Computed values

1. a-In-Ga-O (cation ratio In:Ga = 1:5), O atom (bonded to 3 Ga; 3.05 Å from the defect) at an O vacancy holding one H (charge +1; as H on metal; the missing O was bonded to 3 Ga; nearest metals Ga at 1.5 Å, Ga at 1.9 Å, Ga at 3.4 Å, Ga at 3.6 Å and Ga at 3.6 Å): r²SCAN (remark: not checked against measurements; a learned potential made the glass; includes a lasting rearrangement of the glass; without the cell's charged background, about 0.2 eV higher per unit of positive charge; with the core hole its sign may differ) initial-state O 1s binding-energy shift (relative to its element's mean in the defect-free film) 0.38 eV, initial-state O 1s binding-energy shift (relative to the same atom without the defect) 0.08 eV
2. Al<sub>7</sub>BN<sub>8</sub> (Cm, No. 8), C substitutional on B (CB), ordered alloy: DD-RSH-CAM distance from the C atom to its nearest neighbour, N (charge -2) 1.52 Å, displacement of the C atom from the lattice site (charge -2) 0.93 Å
3. α-cristobalite SiO<sub>2</sub>(101) slab with single (Q3) silanols at a coverage of 4.9 nm⁻², surface O atom (bonded to Si, and to V of the adsorbate; 0.1 Å above the adsorbate-free surface's top heavy atom) beside the adsorbed product of the step O-VOCl2* + H2O → O-VCl2(OH)2* (earlier: VOCl3 binds at O-H and loses Cl as HCl), adsorbed at a surface density of 0.61 × 10¹⁴ per cm²: r²SCAN ΔSCF on r²SCAN+rVV10 geometries (remark: its lab check passed, but had no case like this; the product may have lower forms) core-level O 1s binding energy (from the vacuum level of the adsorbate-free surface, calibrated to one measured line) 537.28 eV, core-level O 1s binding-energy shift (relative to the substrate's own line) -0.69 eV, initial-state part of the O 1s shift (relative to the substrate's own line) 0.49 eV, final-state (screening) part of the O 1s shift (relative to the substrate's own line) -1.18 eV
4. A-type La<sub>2</sub>O<sub>3</sub>, Zr substitutional on La (ZrLa), charge 0, spin 1/2, about Cs symmetry, nucleus: La with 7 O at 2.37 to 2.78 Å, 3.53 Å from the atom with the most spin, mean of 2 alike: HSE (remark: hardly checked against measurements for such a metal; this charge is never the stable one; the isotropic part lacks core polarization) principal ¹³⁹La hyperfine value (smallest in size) -8.41 MHz, principal ¹³⁹La hyperfine value (middle in size) -10.6 MHz, principal ¹³⁹La hyperfine value (largest in size) -11.7 MHz
5. Zr (P6<sub>3</sub>/mmc, No. 194), Ru solute atom at an Zr lattice site near the I2 SF on (0001): RPBE on r²SCAN geometries (remark: not checked against measurements; a lower structure may be missing) segregation energy (on the site nearest the fault plane, negative if bound) 0.001 eV, segregation energy (on the lowest site near the fault, negative if bound) -0.138 eV
6. decomposition of SiH<sub>3</sub>Cl* to SiH<sub>3</sub>* + Cl* on Ni/Si-terminated NiSi(111) preloaded with 6.9 Cl/nm², 1.16 nm² of surface per periodic cell: rev-vdW-DF2 (remark: not checked against measurements; the layer rearranges into a higher form than its reference, and a lower one may exist) reaction energy (each species adsorbed separately) -0.10 eV
7. 4H-SiC (P63mc), S on C's site next to interstitial N, on the hexagonal site of C, net spin 0 μB at charge +1 and 1 μB at charge 0, in a metastable form at charge 0: DD-r²SCAN (remark: one charge is never the lowest (negative U); such values missed their lab check) relaxation energy (charge +1, from the geometry of charge 0) 0.73 eV, Huang Rhys factor (charge +1, from the geometry of charge 0) 12, effective phonon energy (charge +1, along the +1/0 configuration coordinate) 56 meV, effective phonon energy (charge 0, along the +1/0 configuration coordinate) 48 meV, emission width at 0 K (hole capture at charge 0) 0.52 eV
8. beta-Ga2O3 (C2/m), Ca on Ga's site next to Si on Ga's site, in its lowest form at each charge: HSE (remark: not checked against measurements) lowest principal value of the elastic dipole (positive if it expands the crystal) (charge 0) 4.9 eV, middle principal value of the elastic dipole (positive if it expands the crystal) (charge 0) 9.1 eV, highest principal value of the elastic dipole (positive if it expands the crystal) (charge 0) 11.6 eV
9. gas-phase adduct of MoF<sub>5</sub> with HCOOH preceding protonolysis to Mo(HCOO)F<sub>4</sub> and HF, doublet state: ωB97X-D3(BJ) H-F distance (bond that the reaction forms) 1.57 Å, H-F Mayer bond order (bond that the reaction forms) 0.13
10. ScAl (Pm-3m, No. 221), Ta diffusion via vacancies, on the Al sublattice, in a pair with one Al vacancy: r²SCAN (remark: not checked against measurements) solute-vacancy binding energy (positive if they attract) -0.14 eV
11. amorphous InGaZnO<sub>4</sub> slab bearing 6.9 OH per square nanometer of surface, gain peak (mostly the Si-H stretch of SiH3 bonded to O; the 2nd highest in wavenumber of 3 such) in the infrared difference spectrum (after less before, reacting groups only, field normal to the surface, 20 cm-1 line width) of the step O-H* + SiH3(NiPr2) → O-SiH3* + HNiPr2, cell covering 1.2 square nanometres: r²SCAN+rVV10 (remark: such values missed their lab check in r2SCAN+rVV10; one small patch, and a learned potential made the glass; the product may have lower forms) harmonic wavenumber 2166 cm-1
12. α-Ga<sub>2</sub>O<sub>3</sub> (R-3c) doped with Si on 3.12% of the Ga sites (1.3×10²¹ cm⁻³), periodic dopants in the neutral charge state, lattice vectors of the r2SCAN-relaxed undoped host, spin-orbit effects omitted: LAK on r²SCAN geometries (remark: not checked against measurements) Fermi level above the conduction band edge 1.251 eV